amorphous InGaZnO4 of low density (5.53 g/cm³), O atom (bonded to 3 In and 1 Ga; 3.64 Å from the defect) at interstitial H (charge +1; as a hydroxyl; nearest metals Ga at 2.3 Å, In at 2.8 Å, In at 2.9 Å, In at 3.2 Å and In at 3.3 Å) by r²SCAN (remark: such values missed their lab check; a learned potential made the glass) -> ¹⁷O C_Q -2.25 MHz, electric-field-gradient (EFG) asymmetry η 0.24